DFT results

1. aqueous-phase [Co(C₂H₃N₄)(H₂O)₅]+, octahedral, quartet, ligand bound by 1 ring N; ligand, in any protonation state: 3-amino-1,2,4-triazole: B3LYP-D4/C-PCM with 12 explicit outer waters average distance between Co and the coordinating ring N of the ligand 2.077 Å, average Co–O distance to the coordinated water molecules 2.156 Å, no. of H-bonds donated to outer H₂O 9, number of hydrogen bonds accepted from outer-sphere water molecules 7
2. thermal ALD of Ru on Ru(10-15) from Ru(acac)2(CO)2, then H2O, doses: 10 Pa for 2 s then 100 Pa for 10 s, with 5 s purges, acac: acetylacetonate: a mean-field microkinetic model on r²SCAN+rVV10//rev-vdW-DF2 (worse than guessing on published processes) (remark: this model missed its lab check; every site acts as a step edge in the model; the precursor already loosens a ligand as it lands; the model has no sink for the precursor's carbon, so any that stays limits growth; self-limited growth) net growth per cycle (GPC) of Ru at 300 °C 3.8 atoms/nm², net growth per cycle (GPC) of Ru at 400 °C 4.1 atoms/nm²
3. the gas-phase dissociative electron attachment e⁻ + Ag(OH) → Ag + OH⁻: CCSD(T)//ωB97X-D3(BJ) (remark: not checked against measurements) thermodynamic energy threshold E_thr at 0 K 0.61 eV
4. slab model of the tetragonal Hf₀.₅Zr₀.₅O₂ (001) surface (P42/nmc, free-standing, 6 cation layers), indexed on a 3.6 × 3.6 × 5.2 Å cell, Hf and Zr in alternate planes, with 3 H2O taken up on each face per 26 Å² cell: LDA on r²SCAN+rVV10 geometries (remark: not checked against measurements; the film left that phase as it relaxed, and what it became depends on the search; some molecules are loosely bound and turn easily; sensitive to the arrangement of H) absolute difference in E_vac between the top and bottom surfaces 0.00 eV
5. formation of [SbCl(OH)₃]⁻ from [Sb(OH)₄]⁻, Cl⁻ and H⁺ in aqueous solution with release of H₂O: r²SCAN-D4/SMD//B3LYP-D4 with no outer waters and a literature proton hydration energy (remark: not checked against measurements, and ωB97M-V/SMD's mean absolute error on binding constants is 8.1 log units) common logarithm of the reaction equilibrium constant at 25 °C 18.5
6. the reaction C2H2* → 2 CH* on Cu(111): RPBE//rev-vdW-DF2 (remark: not checked against measurements) reaction energy with each species adsorbed separately 1.82 eV
7. gas-phase protolysis Ni(acac)2 + HCl → Ni(acac)Cl + Hacac, Hacac: acetylacetone (enol), acac: acetylacetonate: ωB97X-D3(BJ) (remark: a ground state's spin is unsure) r(Ni–O) of the reacting bond in the first reactant 1.93 Å, first-reactant Mayer bond order for the Ni–O bond that undergoes reaction 1.03, Hirshfeld charge q_Ni in reactant 1 0.42 e
8. otherwise hydrogen-terminated Si(001) 2x1 surface with non-rebonded SB-type steps, reaction PH2* + H* → PH* + H2(g) (elimination from an adsorbed fragment; the group's H leaves with the other site's H, and its P atom bonds to that site) at two neighbouring atoms of a step's edge (Si-PH2 and Si-H), 4.73 nm² cell: HSE06-D3(BJ)//r²SCAN+rVV10 with a ωB97M-V cluster correction (remark: not checked against measurements) reaction energy with products at infinite separation 1.29 eV, reaction energy ΔE before by-product desorption, products adsorbed 1.21 eV, E_des of the gaseous product 0.08 eV
9. gaseous InHI2, name: hydridodiiodoindium: ωB97M-V//ωB97X-D3(BJ) I(5p) character of the hole left by vertical ionisation 98 %, r_rms (ionized orbital, vertical ionization) 2.1 Å
10. one Li atom on free-standing graphene with a Stone-Wales defect: HSE06+rVV10 on r²SCAN+rVV10 geometries (remark: the same calculation in r2SCAN+rVV10 missed its lab check) E_bind at the most favourable binding site, free-atom reference, positive when bound 1.72 eV, E_TS − E_free atom for penetration through the sheet 1.69 eV, most favourable site energy, adatom on the perfect sheet taken as zero -0.39 eV, energy of the penetration transition state referenced to the adatom on the pristine sheet 3.01 eV
11. cubic scandium oxide (Ia-3, No. 206), oxygen vacancy neighboring substitutional nitrogen on the oxygen site, charge -1: r2SCAN (remark: leaves out electrons in basins with no nucleus) Bader charge of one O atom 4.0 Å from the defect center -1.40 e, Bader charge of one O atom 4.1 Å from the defect center -1.38 e, Bader charge of one O atom 4.2 Å from the defect center -1.39 e
12. 180° domain boundary on (31-40) in wurtzite AlN, an IDB* with a kink every 3½ cells, whose step moves those kinks, at +2% biaxial strain across the polar axis: r²SCAN+rVV10 (remark: this method missed its lab check) lattice expansion perpendicular to the wall plane 4 pm